Simulation summary

Compound; Symmetry; Case; Theory; Remark; Result
Ni; Fm-3m; large monolayer island on the (100) surface, unreconstructed, Wulff shape at 0 K from the step along [010] and the step along [011]; RPBE on rescaled PBEsol geometries; the same calculation in r2SCAN+rVV10 missed its lab check; "island aspect ratio (maximum width/minimum width) 1.38; L_step/L_total for island edges along [010] 4 %; L_step/L_total for island edges along [011] 96 %"
Rh; Fm-3m; large monolayer island on the (110) surface, unreconstructed, Wulff shape at 0 K from the step along [1-10], the step along [1-12] and the step along [001]; LDA on rescaled PBEsol geometries; "the same calculation in r2SCAN+rVV10 missed its lab check; not converged with the slab's thickness or the k-mesh; sensitive to numerical error, as the lowest step costs so little"; "island aspect ratio (maximum width/minimum width) 303.19; L_step/L_total for island edges along [1-10] 100 %; L_step/L_total for island edges along [1-12] 0.0 %; L_step/L_total for island edges along [001] 0.0 %"